{"compound": "Y2PtSe", "space_group": "R-3m", "method": "r2SCAN meta-GGA", "Re ε_r at 633 nm wavelength": -0.99, "Im(ε) at 633 nm": 6.2}